Simulation summary

CsZnFeTe3 (Pmm2) was studied in r²SCAN+rVV10, where its largest atomic magnetic moment equals 3.40 Bohr magnetons, its saturation magnetization equals 0.00 T, its magnitude of the spin polarization at the Fermi level equals 0.0 % and its energy of the lowest non-ferromagnetic order relative to the ferromagnetic state equals -310 meV per magnetic atom.

Within r2SCAN, Y4Pd3 (No. 12) is found to have a largest atomic magnetic moment of 0.11 Bohr magnetons, a saturation magnetization of 0.03 T, a magnitude of the spin polarization at the Fermi level of 9 % and an energy of the lowest non-ferromagnetic order relative to the ferromagnetic state of 18 meV per magnetic atom.